First-principles data

## Ge substituting for one W atom in the first layer of the W(100) surface
rev-vdW-DF2 results
Ge z-coordinate relative to the top atoms of the clean slab (positive towards vacuum): 0.09 Å
off-site displacement of Ge: 0.23 Å
nearest Ge–W separation: 2.73 Å
q_Bader(Ge): -0.35 e
maximal displacement magnitude among host atoms: 0.28 Å

## dissociative ionization of gaseous MoH₂Cl₂ by electron impact to give rearranged MoH₂Cl⁺, neutral Cl and 2 outgoing electrons
CCSD(T)//ωB97X-D3(BJ) results
remark: not checked against measurements
0 K thermochemical threshold energy: 12.02 eV

## zircon (ZrSiO₄), N_O, charge 0, spin 1/2, about Cs symmetry, nucleus: Zr with 7 O at 2.13 to 2.33 Å and 1 N at 2.28 Å, 2.28 Å from the atom with the most spin
PBEsol on HSE06 geometries results
remark: the isotropic part lacks core polarization
b(⁹¹Zr) (axial hf coupling, A∥ = a + 2b): 0.42 MHz

## a-InGaZnO₄ obtained at a quenching rate of 3 K ps⁻¹, O atom (bonded to 2 In, 1 Ga and 1 Zn; 3.03 Å from the defect) at interstitial H (charge -1; as H on metal; nearest metals Zn at 1.5 Å, Ga at 2.5 Å, Ga at 2.7 Å, In at 2.9 Å and Ga at 3.0 Å)
r²SCAN results
remark: such values missed their lab check; a learned potential made the glass; usually not the lowest form at this charge; includes a lasting rearrangement of the glass
¹⁷O NMR quadrupolar coupling parameter C_Q: 2.65 MHz
η_Q: 0.87

## ZrO₂:Ni (Pca2₁, 3.12% cation-site substitution, 1.56% of O sites vacant for charge balance), unstressed, one Zr₃₁NiO₆₃ special quasi-random structure, single-domain, long axis labelled 1, positive 3 along the polarization relative to the fluorite parent phase
GGA-PBEsol results
remark: not checked against measurements
piezoelectric tensor component e33: -1.36 C/m2
piezoelectric tensor component e31: -1.35 C/m2
piezoelectric tensor component e32: -1.62 C/m2
piezoelectric tensor component e15: -0.22 C/m2
piezoelectric tensor component e24: 0.74 C/m2

## amorphous SiBCN with 8 at.% H (Si₂₈B₂₄N₅₄C₈H₁₀ model), reaction Si-N + H2O → Si-OH + H-N of one molecule with one Si-N bond, attack at the Si of one SiN4 unit, on a typical 1.74 Å bond whose leaving N is linked to 1 B and 2 Si at 116° and 121° to it
r2SCAN on r2SCAN+rVV10 geometries results
remark: not checked against measurements; the glass is a bond-switching model; other bonds change too; this glass's gap and easiest reactions may be those of defects
energy of the pre-reaction complex relative to the gas-phase molecule and the bare glass: 0.36 eV

## Hf-N bond-breaking reaction in wet etching of an oxidized hafnium nitride surface (modeled as the cluster Hf(OH)₃-NHHf(OH)₃) by aqueous HF, microsolvated by 3 extra waters, 1 mol/L etchant, metal binds the entering ligand first
PBE0-D3(BJ)/SMD//B3LYP-D4 results
remark: this method missed its lab check; rough, as its top isn't a saddle; the metal has fewer neighbors than in many solids, so may react far more easily than its film; the metal may hold too few waters; ωB97M-V's barriers on metals are below measured ones; forms with a further bridge, which can be much lower, were left out
activation free energy at 25 °C (largest rise from the reactants or any earlier minimum): 42.8 kJ/mol
decadic logarithm of the Eyring–Polanyi rate per bond in s⁻¹ at 25 °C with etchant at 1 mol dm⁻³: 5.3

## bare Mo(110) surface, tricarbonyl(trimethylenemethane)ruthenium adsorbed, cell footprint 1.12 nm²
r2SCAN+rVV10 results
remark: the adsorbed molecule has a nearly broken bond
nearest-neighbor distance from the molecule's C to surface Mo: 2.08 Å
nearest-neighbor distance from the molecule's O to surface Mo: 2.05 Å
nearest-neighbor distance from the molecule's Ru to surface Mo: 3.08 Å
maximum Ru-C bond elongation upon adsorption: 74 %
sum of the Bader net atomic charges over the adsorbed molecule: -3.07 e

## appearance of Cl⁺ from gaseous IrCl₄ under electron impact (co-products: IrCl₃ + 2 e⁻)
B2GP-PLYP-D3(BJ)//ωB97X-D3(BJ) results
remark: not checked against measurements
0 K thermochemical threshold energy: 15.14 eV

## reaction Ru(tmm)(CO)3* + O* → Ru(CH2C(CH)CH2)(CO)3* + OH* on Ru(0001) precovered with 10.1 O per nm², 1.59 nm² cell, tmm: trimethylenemethane
optB88-vdW//rev-vdW-DF2 results
remark: the same calculation in rev-vdW-DF2 missed its lab check on clean surfaces' barriers; the clean surface's cell may differ in width
transition-state energy relative to that on the clean surface, both referenced to the gas phase: 2.67 eV

## the gas-phase reaction W(CO)5(py) → W(CO)4(py) + CO, py: pyridine
ωB97M-V//PBE0-D3(BJ) results
remark: this method missed its lab check
ΔH_diss(298 K) of the bond: 166.2 kJ/mol
Gibbs free energy change of the reaction at 298 K and 1 bar: 118 kJ/mol
Gibbs free energy change of the reaction at 500 K and 1 bar: 83 kJ/mol
Gibbs free energy change of the reaction at 700 K and 1 bar: 49 kJ/mol

## the aqueous cleavage of the Si-Si bond of SiF3-Si(SiH3)3 (a cluster model of silicon) by water, 3 further explicit waters, in pure water, associative path
r2SCAN-D4/SMD//B3LYP-D4 results
remark: this method missed its lab check
ΔG_PC relative to isolated reactants (T = 25 °C): -81.8 kJ/mol